Simulation summary

## Ti monomer on Ir(110)
DFT (PBEsol) results
remark: the same calculation in r2SCAN+rVV10 missed its lab check on barriers
ΔE_hop, easy direction: 0.403 eV
hopping diffusion barrier along the second easiest direction: 1.434 eV
adatom–surface atom exchange barrier, Eex: 0.898 eV

## diamond cubic Si [Fd-3m], Ga-Au pair (GaSi–AuSi), charge -1, spin 1/2, about Cs symmetry, nucleus: Si with 4 Si at 2.32 to 2.36 Å, 4.69 Å from the atom with the most spin, mean of 2 alike
PBEsol on HSE06 geometries results
remark: the isotropic part lacks core polarization
Fermi-contact hyperfine coupling a for silicon-29: -13.9 MHz
b(²⁹Si) (A∥ = a + 2b): -2.30 MHz

## gaseous SbCl3(SMe2), name: trichloro(dimethyl sulfide)antimony
binary-encounter-Bethe (BEB) theory on Hartree-Fock orbitals with an ωB97M-V threshold results
remark: not checked against measurements
electron energy at the peak of the ionisation cross section: 68 eV

## InP [F-43m], As on In's site at the In core of the 30° Shockley partial, Burgers vector 1/6⟨112⟩, line along ⟨110⟩, glide plane (111), core structure: glide set, with its core atoms paired along the line, one defect per 16.7 Å of line
r2SCAN meta-GGA results
remark: not checked against measurements; includes the potential of a charged line, which depends on the cell
charge transition level ε(+2/+1) at the dislocation core, relative to the bulk VBM: 0.84 eV

## the reaction Si2H6* → SiH3SiH2* + H* on Ru/Si-terminated CsCl-type RuSi(110) precovered with 13.4 O per nm², 0.97 nm² cell
harmonic transition-state theory on r2SCAN+rVV10//rev-vdW-DF2 results
remark: the same calculation in rev-vdW-DF2 missed its lab check on clean surfaces' barriers; the surface itself rearranges; it may split as it lands; the layer has a lower arrangement that the search missed; the saddle has no imaginary mode on a rigid slab; may include a further rebuilding of the surface; DFT didn't follow the whole path
200 °C forward rate constant, log10(k/s⁻¹): 10.0
300 °C forward rate constant, log10(k/s⁻¹): 10.1
400 °C forward rate constant, log10(k/s⁻¹): 10.2

## ordered Hf0.5Zr0.5O2 [Pc], Sc-C pair (ScHf–CO), polar orthorhombic phase, Hf and Zr in alternate (001) planes, charge +2, at a 3-fold site of O, C1 symmetry, atom: the defect's C, with 2 O, 1 Zr, 1 Sc and 1 Hf as neighbours
r2SCAN meta-GGA results
Einstein wavenumber ν̃_E in the stiffest direction with the remaining atoms held fixed: 950 cm⁻¹
Einstein wavenumber along the intermediate principal axis (all other atoms fixed): 758 cm⁻¹
Einstein wavenumber along the softest principal axis (all other atoms fixed): 486 cm⁻¹

## OH-covered amorphous SiO2 (4.1 nm⁻²), etch step (*O)3Si(OH) + HF(g) + H2O(g) → (*O)2SiF(OH) + *OH + H2O(g) (HF breaking the Si-O back bond, with H2O as the proton's relay), site with one Si atom initially bonded to four O atoms (1.60, 1.63, 1.64, 1.64 Å), 1.45 nm² surface cell
HSE06-D3(BJ)//r2SCAN+rVV10 results
remark: not checked against measurements; one patch of a glass that a learned potential made; one site of one small amorphous model; the surface is metastable, as it has a lower form
initial-state coadsorption energy E_coads for both molecules (negative values indicate binding): -1.33 eV
reaction energy from the separated reactants to the separated products: 0.21 eV
E_rxn at the best site found, isolated reactants to isolated products: -1.56 eV
energy of reaction from the isolated reactants to the adsorbed products, without desorption: -0.49 eV

## a-InGaO (In:Ga = 1:5), In atom (bonded to 6 O; 3.29 Å from the defect) at interstitial H (charge +1; as a hydroxyl; nearest metals Ga at 2.3 Å, Ga at 2.5 Å, Ga at 2.6 Å, Ga at 2.7 Å and Ga at 2.9 Å)
r2SCAN meta-GGA results
remark: such values missed their lab check, which had only other elements; a learned potential made the glass
C_Q (e²qQ/h) of ¹¹⁵In: 216 MHz
quadrupole asymmetry parameter η: 0.61

## V [Im-3m], Cl(i) migration, P_HCl = P_H2 = 1 bar, hypothetical dilute solution with compound formation suppressed
RPBE + harmonic transition-state theory on rescaled r2SCAN geometries and vibrations results
remark: not checked against measurements; run without spin, though r2SCAN would give the crystal moments
log10 P (permeability in atoms/m/s, T = 100 °C): -24.0
log10 P (permeability in atoms/m/s, T = 400 °C): -5.7
log10 P (permeability in atoms/m/s, T = 800 °C): 2.8

## h-BN [P63/mmc], C-C pair (CB–CB), C_2v-symmetric defect with net charge +1, using the measured cell parameters
r2SCAN meta-GGA results
average distance between the other carbon atom of the defect pair and 3 neighboring nitrogen atoms: 1.395 angstrom
average C–N bond length over 3 bonds to one of the two C atoms in the defect: 1.395 angstrom
total magnetic moment (spin contribution): 1 μ_B

## amorphous In-Zn oxide (In:Zn = 1:3), Zn atom (bonded to 4 O; 2.63 Å from the defect) at interstitial H (charge -1; as a hydroxyl; nearest metals In at 2.5 Å, Zn at 2.5 Å, Zn at 2.6 Å, Zn at 2.6 Å and Zn at 2.7 Å)
HSE06 on r2SCAN geometries results
remark: such values missed their lab check; a learned potential made the glass; it may ionize in a larger cell; metals trap two of the electrons, and in HSE06 such forms are almost never as stable as charge +1; includes a lasting rearrangement of the glass
QCC C_Q for Zn-67: 23.2 MHz

## pristine Al(111), ordered monolayer of the alcohol C12H26O (R-OH → RO* + ½ H2, R = dodecyl)
BEEF-vdW on rev-vdW-DF2 geometries results
remark: this kind of calculation missed its lab check
packing density with the lowest energy per molecule among 3.63, 4.15 and 4.84: 4.15 molecules/nm²

## the aqueous cleavage of the Ge-Si bond of GeH2(SiH3)-SiH3 (a cluster model of SiGe) by HF2⁻, no further explicit waters, etchant at 1 mol/L, an alternative to the lowest path found, associative path
PBE0-D3(BJ)/SMD//B3LYP-D4 results
remark: this method missed its lab check; with so few waters the barrier may be far off; ωB97M-V's barriers for Ge and SiGe are far above those from measured etch rates
free energy of activation ΔG_act (25 °C, max. rise from reactants or any prior minimum): 146.0 kJ/mol

## AlN(0001) with 3/4 ML of F (1 ML = one per top-layer Al atom), B atom (bonded to 3 Cl, and to F of the surface) of intact adsorbed BCl3, surface concentration Γ = 1.00 nm⁻²
PBEsol ΔSCF on r2SCAN+rVV10 geometries results
remark: its lab check passed, but had no case like this; the slab has an unscreened polarization field; the slab's own field lowers the top's lines by roughly 0.55 eV against the substrate's; a bond of the surface opens
binding energy Eb of the boron 1s level with respect to the vacuum level of the surface without adsorbates (calibrated to one measured line): 200.40 eV

## near-interface N_O plus H in an a-Al2O3/a-InGaZnO4 stack, a-InGaZnO4 side of interface 1, d = 2.5 Å
r2SCAN meta-GGA results
remark: one site in one model; one charge is only metastable; the glass itself may hold the carrier; the passivant doesn't stay bonded at the defect; includes a wider rearrangement of the stack; an unsure charge correction; its depth differs with its charge; the same calculation in HSE06 missed its lab check
+4/+3 CTL referenced to the VBM of amorphous InGaZnO4: 1.67 eV

## hydroxyl-terminated bixbyite In2O3(111) with 3.4 bridging OH groups per square nanometer, N atom (in C8H24N4Ta; bonded to 2 C and Ta, and to In of the surface) of the adsorbed product of the step O-H* + Ta(NMe2)5 → O-Ta(NMe2)4* + HNMe2, surface concentration Γ = 0.56 nm⁻²
r2SCAN ΔSCF on r2SCAN+rVV10 geometries results
remark: its lab check passed, but had no case like this; the product may have lower forms
binding energy Eb of the nitrogen 1s level with respect to the vacuum level of the surface without adsorbates (calibrated to one measured line): 402.27 eV

## a free-standing (-111) film of 6 cation layers cut from monoclinic (P21/c) HfO2, bare, doped with 2 Sc for Hf and 1 O vacancy per 44 Å² cell, dopants in the second cation layer
one-shot HSE06 on r2SCAN+rVV10 orbitals and geometries results
remark: not checked against measurements; includes a move of the O vacancy to the surface; the k-mesh can miss a band edge
ionization energy of the surface near the dopants: 6.87 eV
electron affinity of the surface near the dopants: 1.57 eV
χ (surface far from the dopants): 2.29 eV

## amorphous In-Ga-Zn oxide (In:Ga:Zn = 2:1:2), In atom (with a share of the trapped electrons; neighbours O at 2.19, 2.22, 2.40 and 2.44 Å; nearest metal Zn at 2.94 Å; 1.94 Å from the defect) at an O vacancy with one H 2.2 Å away (charge -1; as H on metal; the missing O was bonded to 1 In and 3 Zn; the metals nearest to the vacant site are Zn at 1.5 Å, In at 1.9 Å, Zn at 2.4 Å, Zn at 2.5 Å and Zn at 3.7 Å)
r2SCAN meta-GGA results
remark: a learned potential made the glass; metals trap two of the electrons, and in HSE06 such forms are almost never as stable as charge +1
s-electron gain inside the atomic sphere vs. the same atom with no defect: 0.18

## IrO2 [P42/mnm], rutile-type structure, in shear on (110) along [001], other stresses relaxed
RPBE results
remark: not checked against measurements; in r2SCAN an instability sets in before the peak
engineering shear strain γm corresponding to the stress maximum: 30.3 %

## wurtzite GaN [P63mc], Cd-As pair (CdGa–AsN), charge 0, spin 1/2, about Cs symmetry, nucleus: Ga with 3 N at 1.92 to 1.94 Å and 1 As at 2.28 Å, 2.28 Å from the atom with the most spin
HSE06 hybrid DFT results
remark: the isotropic part lacks core polarization
smallest-magnitude principal value of the ⁶⁹Ga hyperfine tensor: -41.2 MHz
intermediate-magnitude principal value of the ⁶⁹Ga hyperfine tensor: -48.2 MHz
largest-magnitude principal value of the ⁶⁹Ga hyperfine tensor: -48.6 MHz

## monoclinic ZrO2, Sc-F pair (ScZr–FO), charge +1, spin 1/2, on the O site with 3 Zr at a mean 2.09 Å, about C1 symmetry, nucleus: O with 3 Zr at 2.05 to 2.17 Å, 2.74 Å from the atom with the most spin
r2SCAN on HSE06 geometries results
¹⁷O quadrupolar coupling constant CQ: 0.94 MHz
Voronoi atomic spin population ρ: 0.061 electrons

## a shorted capacitor of polar (Pca21) Hf0.5Zr0.5O2 (001) between Mo(110) electrodes, 8 cation planes thick, ordered alloy, bcc Mo strained to fit the film, abrupt single-domain model, polarization counted from cubic fluorite, with W in place of the metal of the electrode's first plane at its top interface, polarized away from the top interface
PBEsol with a finer k-mesh on r2SCAN+rVV10 geometries results
remark: the same calculation in HSE06 missed its lab check
electron barrier Φe at the interface with negative bound polarization charge: 1.29 eV
conduction-band offset from the electrode Fermi level (P toward the interface): 1.37 eV
hole injection barrier at the electrode from which the polarization points away: 2.74 eV
hole SBH at the interface on the head side of the polarization vector: 2.66 eV

## an extra Zn atom in amorphous Y2O3, charge +1, Fermi level at mid-gap, mean over cells' lowest sites
r2SCAN+rVV10 on r2SCAN geometries results
remark: not checked against measurements; a learned potential made the glass; the glass settled further in some cells
solution energy relative to bulk Zn: 0.09 eV
E_sol (ref. free Zn atom): -1.60 eV

## gaseous Zn(allyl)2, name: bis(allyl)zinc
binary-encounter-Bethe (BEB) theory on Hartree-Fock orbitals with an ωB97M-V threshold results
remark: this method missed its lab check
maximum of the total ionization cross section σ_ion(E) for electron collisions: 17.9 Å²